{"compound": "bare (100)-oriented copper surface", "system": "O atom (bonded to 4 Cu of the surface) of reacted N2O (split into N2 (on Cu) and O (on Cu)), surface coverage 0.99 nm⁻²", "method": "RPBE ΔSCF on r2SCAN+rVV10 geometries", "remark": "not checked against measurements; other products may be lower", "core-level O 1s binding-energy shift (relative to O bonded to N in gaseous N2O, after adding the adsorbate-free surface's work function) [eV]": -7.90}
{"compound": "amorphous indium-zinc oxide (1:1 In:Zn)", "system": "O atom (neighbours Zn at 1.93 Å (which has 4 O), Zn at 1.94 Å (3 O), Zn at 2.15 Å (4 O), In at 2.22 Å (5 O); 2.66 Å from the defect) at an O vacancy holding one H (charge +1; as H on metal; the missing O was bonded to 1 In and 3 Zn; nearest metals In at 1.8 Å, Zn at 2.1 Å, Zn at 2.3 Å, Zn at 3.1 Å and Zn at 3.3 Å)", "method": "LAK ΔSCF on r2SCAN geometries", "remark": "not checked against measurements; a learned potential made the glass; includes a lasting rearrangement of the glass; without the cell's charged background, about 0.2 eV higher per unit of positive charge", "core-level O 1s binding-energy shift (relative to its element's mean in the defect-free film) [eV]": 0.14}